Computed values

compound	symmetry	method	E<sub>form</sub> [eV/atom]
Cu<sub>3</sub>O	P6<sub>3</sub>22	HSE06 hybrid DFT	-0.12